Computed values

Al3Hf (I4/mmm), tetragonal D0_22, Al excess of 0.2 at.% by PBEsol + dilute-defect thermodynamics (remark: the same calculation in r2SCAN missed its lab check on diffusion in compounds) -> effective activation energy at 300 °C of diffusion by the Al vacancy, formation plus migration (in the basal plane) 3.79 eV, effective activation energy at 300 °C of diffusion by the Hf vacancy, formation plus migration (in the basal plane) 3.26 eV, effective activation energy at 300 °C of diffusion by the Al antisite-vacancy pair, formation plus migration (in the basal plane) 3.12 eV, effective activation energy at 300 °C of diffusion by the Hf antisite-vacancy pair, formation plus migration (in the basal plane) 6.83 eV, effective activation energy at 300 °C of diffusion by the divacancy, formation plus migration (in the basal plane) 4.20 eV, effective activation energy at 300 °C of diffusion by the Al interstitial, formation plus migration (in the basal plane) 1.71 eV